Simulation summary

GeSi3O8 (P3) by mBJ → calculated minimum direct band gap 7.552 eV